First-principles data

K4 O4 Os1 (No. 12); r2SCAN meta-GGA; B/G ratio 2.04; longitudinal speed of sound 3.75 km/s; transverse sound velocity 2.04 km/s; Debye-averaged speed of sound 2.28 km/s; Debye temp. 254 K; κph,min 0.61 W/mK
Mo4 Ti5 Zn1 (No. 123); r2SCAN meta-GGA; absorptive part of the interband relative permittivity at 0.5 eV 93; absorptive part of the interband relative permittivity at 0.75 eV 60; absorptive part of the interband relative permittivity at 1 eV 42; absorptive part of the interband relative permittivity at 1.25 eV 24; absorptive part of the interband relative permittivity at 1.5 eV 18; absorptive part of the interband relative permittivity at 2 eV 18